First-principles data

elementary step SiH2CH2CHCH2* → CH2CHCH2* + SiH2* on CoSi2(110) with mixed Co/Si termination by optB88-vdW//rev-vdW-DF2 (remark: the same calculation in rev-vdW-DF2 missed its lab check; the barrier may be too low, as DFT didn't follow the whole path; a much lower path may exist) -> E_a from the adsorbed reactant 1.17 eV
amorphous Si3N4, surface groups: 4.3 NH2/nm² + 4.3 NH/nm², reaction N-H* + Ru(tmm)(CO)3 → N-Ru(CO)3(tmm·H)* (Ru(tmm)(CO)3 = tricarbonyl(trimethylenemethane)ruthenium) at a full inhibitor layer of acetylacetone (enol) (bound by Hacac + NH2* → C5H7O2* + NH3; 3.4 per nm²), less one molecule per cell,, lateral cell area: 1.16 nm² by rev-vdW-DF2//r2SCAN+rVV10 (remark: not checked against measurements; its edge-sharing tetrahedra may be unusually reactive; one patch of a glass that a learned potential made; the slab has a lower form) -> transition-state energy referenced to the reactants at infinite separation 2.22 eV, barrier height measured from the adsorbed state 2.80 eV, change in transition-state energy on inhibition, inhibited minus uninhibited, most favourable site on each surface 1.83 eV
α-alumina, interstitial nitrogen atom, charge 0, C1 symmetry, further mode above the host's phonon bands: the only one, largest on an Al with 6 O as neighbours by r2SCAN -> harmonic frequency 917 cm^-1
the gas-phase ion-pair formation e⁻ + MnOBr2 → MnOBr⁺ (rearranged) + Br⁻ + e⁻ by CCSD(T)//ωB97X-D3(BJ) (remark: not checked against measurements; some of this molecule's thresholds have a large triples correction; spin-contaminated) -> reaction threshold energy from thermochemistry at 0 K 8.59 eV